Calculated properties

The (1 1 0) facet of Ba₄HfAs₄ (space group P4₂/nmc, no. 137) (terminated by 2 Ba over 2 As, from the bulk band edges) was studied in DFT-HSE06, where its ionisation energy equals 3.29 eV.
A vacancy–O defect pair (Vac_{Si}–Oᵢ) in Si was studied in DFT-r2SCAN, where its complex binding energy (Vac_{Si}⁺ + Oᵢ⁰ -> (Vac_{Si}-Oᵢ)⁺, energy cost of separating the pair) equals 1.71 eV, its complex binding energy (Vac_{Si}⁰ + Oᵢ⁰ -> (Vac_{Si}-Oᵢ)⁰, energy cost of separating the pair) equals 1.87 eV and its complex binding energy (Vac_{Si}⁻ + Oᵢ⁰ -> (Vac_{Si}-Oᵢ)⁻, energy cost of separating the pair) equals 1.71 eV.
Within r²SCAN with HSE06 band edges, Sc on Ba's site in Ba2ScO3F (space group I4mm) (site 2a at 0 0 0.28) is found to have a zero-phonon line for hole capture in charge state 0 of 4.15 eV, a d_FC (hole capture, initial charge state 0) of 1.03 eV, a mean phonon energy ħω for hole capture at q = 0 of 50 meV, a lower limit on the Huang–Rhys factor for hole capture by a center of charge 0 of 20.6, a classical hole capture barrier (q = 0) of 2.35 eV and a vertical emission energy for radiative hole capture by the 0 state of 3.12 eV.
Within DFT-r2SCAN, the (0 1 1) facet of Rh₆Zn₅Si (space group Immm, no. 71) (terminated by half a layer of Zn over Rh, Zn and Rh) is found to have a mean tensile surface stress (τ_11 + τ_22)/2 of 1.3 N/m.
Within DFT-HSE06, the (1 1 2) facet of CaBiS₂F (space group P4/nmm, no. 129) (terminated by S (out of CaS) over Bi, half a layer of F, S, Ca (out of CaS) and CaS, from the bulk band edges) is found to have an ionisation energy of 5.13 eV.
Sn and Zn on each other's sites in Zr5ZnSn3 (space group P63/mcm) (charge: 0) was studied in DFT-r2SCAN, where its defect formation energy E_form of a closely spaced antisite pair equals 1.23 eV.
The (1 0 0) facet of Hf₃Ni₄Sb₄ (space group I4̄2m, no. 121) (terminated by 2 Ni over Hf₃Sb₄, from the bulk band edges) was studied in DFT-HSE06, where its E_vac − E_CBM equals 3.46 eV.
Within r²SCAN with HSE06 band edges, N on O's site in Mg3Nb6O11 (space group P-3m1) (site 3f at 0.5 0 0.5, in the growth that favours it most) (remark: further charges may be stable) is found to have a ΔE_f(q = -1) with the Fermi energy at the VBM of 1.30 eV.
Within r²SCAN+rVV10, the (100) surface of Mg2CdSeS2 (space group Cmc21) (ending in CdSe over MgS, from the bulk band edges) is found to have an E_vac − E_CBM of 3.90 eV.
The (0 0 1) facet of Sr₂B₂O₅ (space group P2₁/c, no. 14) (terminated by O over O and B, from the bulk band edges) was studied in DFT-HSE06, where its ionisation energy equals 6.77 eV.
Within r²SCAN+rVV10, the (0 0 1) facet of ZrS₃ (space group P2₁/m, no. 11) (terminated by 2 S over Zr) is found to have a calculated electronic band gap of the surface of 1.44 eV.
Within DFT-r2SCAN, the (1 0 0) facet of CaPb₃ (space group Pm3̄m, no. 221) (terminated by CaPb over 2 Pb) is found to have a workfunction of 3.07 eV.